r²SCAN predicts that B4 Np1 Pu1 (space group P6/mmm) has a net magnetization of 0.80 Bohr magnetons per atom. r²SCAN predicts that Fe1 Mn3 (space group Immm) has a V/N of 12.6 A^3/atom. a learned potential, quasi-harmonic to first order, on a structure that the potential relaxed and DFT didn't predicts that Co2 Si2 Y1 (space group I4/mmm) has an orientationally averaged coefficient of linear thermal expansion α at room temperature from a machine-learned interatomic potential of 8.4 ×10⁻⁶ K⁻¹, a MLIP-predicted mean CLTE, 300 K to 1000 K of 9.3 ×10⁻⁶ K⁻¹, a thermodynamic Grüneisen parameter at room temperature computed with a machine-learned interatomic potential of 1.51, a thermal pressure coefficient αK_T at room temperature (MLIP) of 3.74 MPa/K, a lattice thermal expansion coefficient (1/a)(da/dT) at room temperature with an ML potential of 9.0 ×10⁻⁶ K⁻¹ and an α_b (300 K, MLIP) of 9.0 ×10⁻⁶ K⁻¹. HSE06+D3 predicts that strontium zirconium selenide (space group Pnma) has a V/N of 24.4 A^3/atom.